Calculated properties

| Formula | Space group | System | Functional | Remark | Result |
|---|---|---|---|---|---|
| Mo | Im-3m | step kink (step edge ∥ [1-11]) on the (110) surface, unreconstructed kinked (15 10 -3) surface with 8.7 Å terraces and a kink every 9.9 Å, mean over Mo sites with CN = 12 (r_cut = 3.25 Å) | PBEsol | - | displacement u_⊥ from the bulk lattice site (normal to the vicinal plane, positive outwards) 0.04 Å; average relative bond-length change Δd/d_bulk -0.4 %; occupied d-band center relative to the Fermi level -2.53 eV |
| otherwise H-covered Ge(110) | - | band of the bend of GeH bonded to three Ge (4 modes per cell) at the reacting site before the step GeH3* → GeH* + H2(g) (at two bonded surface atoms (Ge-GeH3 and Ge-H)), 1.4 nm² cell | rev-vdW-DF2 | - | intensity-weighted centroid of the harmonic frequencies 537 cm⁻¹ |
| a-In–Ga–Zn–O with cation ratio In:Ga:Zn = 1:3:6 | - | O atom (neighbours Ga at 1.84 Å (which has 4 O), Zn at 2.11 Å (4 O), Zn at 2.17 Å (4 O), In at 2.19 Å (5 O)), melt-quench model no. 1, without defects, 1 eV smearing, energy calibration from the experimental ZnO peak position | r2SCAN with a full core hole | such values missed their lab check; a learned potential made the glass | oxygen K-edge XAS onset (0.25 Mb cross-section threshold) 532.03 eV; normalized first moment of the O K-edge XAS spectrum over 528–548 eV 538.42 eV; energy of the 1st of 2 peaks in the oxygen K-edge X-ray absorption spectrum 533.7 eV; O K-edge absorption peak energy (2nd of 2 peaks) 538.1 eV |
| freestanding (111)-oriented film of cubic ZrO2 (P-43m, 8 cation layers thick) | - | bare slab, symmetry preserved | r2SCAN+rVV10 | not checked against measurements; keeps its phase only while its symmetry is held | avg. O bond length (O CN = 3, lower-E_vac side) 2.23 Å; mean Bader (AIM) charge per O atom bonded to 3 cations at the face whose vacuum level lies lower -1.34 e; avg. O bond length (O CN = 4, lower-E_vac side) 2.20 Å; mean Bader (AIM) charge per O atom bonded to 4 cations at the face whose vacuum level lies lower -1.35 e |
| NiCp2 adsorbed on amorphous SiO2 with 4.1 OH per nm² | - | coverage 0.69 per nm², intact | r2SCAN+rVV10 | one small patch, and a learned potential made the glass; the surface is metastable, as it has a lower form | E_def(surface) 0.12 eV; E_def(adsorbate) 0.02 eV; ΔE_int of the deformed adsorbate and slab -0.99 eV; nonlocal correlation contribution to the adsorption energy (dispersion) -0.49 eV |
| anion-substituted WZ Al0.75Sc0.25N ([As] = 8.33% of anions) | - | cell and ions relaxed to zero stress, single Al36Sc12N44As4 SQS cell | r2SCAN+rVV10 | - | effective number of nearest neighbors of Al 3.7; average bond length of Al 1.909 Å; effective number of nearest neighbors of Sc 3.8; average bond length of Sc 2.119 Å; effective number of nearest neighbors of N 3.8; average bond length of N 1.936 Å |
| amorphous WO3 with 4.1 OH per nm² (a model of tungsten's native oxide), carrying the product of O-H* + MoO2Cl2 → O-MoO2Cl* + HCl | - | reaction MoO2Cl* + H2 → MoHO2* + HCl, 1.46 nm² cell, gas at 10 Pa | transition-state theory on HSE06-D3(BJ)//r2SCAN+rVV10 | not checked against measurements; a lower path may exist; one patch of a glass that a learned potential made; the precursor's own reaction is doubtful | log10 of the site-normalized net reaction rate in s⁻¹ at 150 °C, with competing channels neglected -12.7; log10 of the site-normalized net reaction rate in s⁻¹ at 250 °C, with competing channels neglected -9.8; log10 of the site-normalized net reaction rate in s⁻¹ at 350 °C, with competing channels neglected -7.8; log10 of the site-normalized net reaction rate in s⁻¹ at 450 °C, with competing channels neglected -6.4 |
| gaseous ScCp3 | - | 10 Pa in 100 Pa of N2 | unimolecular rate theory on ωB97M(2)//PBE0-D3(BJ) | the same calculation in ωB97M-V missed its lab check on main-group rates | decadic logarithm of the maximum total rate coefficient for single-step unimolecular decomposition in s⁻¹ at 100 °C -22.4; decadic logarithm of the maximum total rate coefficient for single-step unimolecular decomposition in s⁻¹ at 200 °C -13.1; decadic logarithm of the maximum total rate coefficient for single-step unimolecular decomposition in s⁻¹ at 300 °C -7.1; decadic logarithm of the maximum total rate coefficient for single-step unimolecular decomposition in s⁻¹ at 400 °C -2.9; temperature at which the upper bound on the total single-step unimolecular decomposition rate constant reaches 0.01 s⁻¹ 425 °C |
| baddeleyite-type HfO2 | - | gold substitutional on hafnium, μ_tot(q = 0) = 1 μB, μ_tot(q = -1) = 0 μB | HSE06 | one charge is never the lowest (negative U); the host also self-traps holes; from an extrapolated curve; such barriers missed their lab check, and real ones can be far lower | classical hole capture barrier at charge -1 from the configuration coordinate diagram 0.00 eV; nonradiative hole capture barrier in the Marcus approximation, charge state -1 before capture 0.01 eV |
| TiCl3(NH2)⁺ → TiCl3⁺ + NH2 (gas phase) | - | - | ωB97M-V//ωB97X-D3(BJ) | not checked against measurements | dissociation energy D_0 2.50 eV |
| decomposition of adsorbed CCHCO to adsorbed CHC and adsorbed CO on the Ru(0001) surface | - | - | rev-vdW-DF2 | this method missed its lab check | E_TS − E_IS, with the adsorbed reactant as initial state 0.91 eV |
| zincblende GaN with 4.17% In cation substitution | - | cell and ions relaxed to zero stress, single Ga46In2N48 SQS cell | PBEsol | not checked against measurements | ΔE vs. wurtzite (B4) 11.7 meV per formula unit |